Computed values

* C12H12BN8Tl (P-1), (-111) surface, ending in N (out of C2N2H) over H (out of C2H), CH (out of CH2), C, H, H (out of CH2), 2 H, 2 C (out of C2H), C2NH (out of C2N2H) and N, from the bulk band edges: HSE06 hybrid DFT electron affinity (EA) 1.72 eV
* Cu2Te2O5Cl2 (P-4), (110) surface, ending in O over Cl, from the bulk band edges: r2SCAN meta-GGA electron affinity (EA) 5.12 eV
* HgZn3Se4 (Pmn21), (100) surface, ending in Se over 2 Zn, from the bulk band edges: r2SCAN+rVV10 electron affinity (EA) 4.65 eV
* Cs3TbF6 (No. 225), (110) face, outermost layer 2 F, subsurface Cs3TbF2, from the bulk band edges: r2SCAN meta-GGA (remark: 4f levels left out) electron affinity (EA) 0.75 eV
* CsAgBr2 (Cmcm), (021) surface, ending in Cs over Br, from the bulk band edges: r2SCAN+rVV10 electron affinity (EA) 2.81 eV
* Ca3Cu2Zn2P4 (P-3m1), (01-13) surface, ending in Zn over P, from the bulk band edges: r2SCAN meta-GGA electron affinity (EA) 3.01 eV
* hexagonal neodymium phosphate, (10$\bar{1}$0) facet, terminated by 2 O over NdP, from the bulk band edges: HSE06 hybrid DFT (remark: 4f levels left out) electron affinity (EA) 1.59 eV
* SnPO3F (P21/c), (010) surface, ending in OF over Sn, from the bulk band edges: HSE06 hybrid DFT electron affinity (EA) 2.42 eV
* CsLa(SO4)2 (P21/c), (10-2) surface, ending in O over O, O and SO, from the bulk band edges: r2SCAN meta-GGA electron affinity (EA) 2.51 eV
* CoB2O4 (C2/c), (100) surface, ending in B over 2 O, from the bulk band edges: r2SCAN+U electron affinity (EA) 3.30 eV
* Ba$_{4}$Nb$_{2}$O$_{9}$ (P6$_{3}$/m), (10$\bar{1}$0) facet, terminated by 2 Ba (out of Ba$_{2}$Nb$_{2}$) over 2 O, O, O, 2 Nb (out of Ba$_{2}$Nb$_{2}$) and 2 O, from the bulk band edges: r2SCAN meta-GGA electron affinity (EA) -0.07 eV
* Ca(H$_{2}$PO$_{4}$)$_{2}$·H$_{2}$O (P$\bar{1}$), (010) facet, terminated by H over half a plane of O, H, O, H and O, from the bulk band edges: r2SCAN+rVV10 electron affinity (EA) 1.62 eV
* hcp yttrium trihydride (P6$_{3}$cm), (10$\bar{1}$0) facet, terminated by H over YH, H and YH$_{3}$, from the bulk band edges: r2SCAN meta-GGA electron affinity (EA) 2.76 eV
* La$_{4}$N$_{2}$S$_{3}$ (Pnnm), (100) facet, terminated by half a plane of S over N, from the bulk band edges: HSE06 hybrid DFT electron affinity (EA) 3.12 eV
* LiSrP$_{3}$O$_{9}$ (P$\bar{1}$), (001) facet, terminated by O over O and Sr, from the bulk band edges: r2SCAN meta-GGA electron affinity (EA) 1.74 eV
* BiRhS (P2$_{1}$3), (100) facet, terminated by BiS over Rh, from the bulk band edges: HSE06 hybrid DFT electron affinity (EA) 4.13 eV